Simulation summary

* Nb$_{2}$O$_{5}$ glass, reaction Nb-O + CH3OH → Nb-OCH3 + H-O of one molecule with one Nb-O bond, a single typical 2.15 Å bond between the attacked Nb (bound to 6 O) and the leaving O (bound to 3 Nb, angles to the bond 118° and 131°): PBE0-D3(BJ) on r2SCAN+rVV10 geometries (remark: a learned potential made the glass; the attacked bond doesn't fully break) theoretical electronic gap of the cell at k = 0 in the transition state (TS) 4.54 eV, theoretical product-state energy gap of the cell at the Gamma point 4.77 eV
* monoclinic ZrO$_{2}$ (P2$_{1}$/c, No. 14), complex of substitutional nitrogen on the oxygen site and substitutional strontium on the zirconium site (N$_{\mathrm{O}}$–Sr$_{\mathrm{Zr}}$), charge +3, on the O site with 3 Zr at 2.05 to 2.16 Å, atom: O with 1 N at 1.27 Å, 2 Zr at 2.27 to 2.60 Å and 1 Sr at 2.41 Å, 1.3 Å from the defect: r2SCAN ΔSCF (remark: such values missed their lab check) initial-state term of ΔE$_{B}$(O 1s) (defective minus perfect crystal, same site) 4.50 eV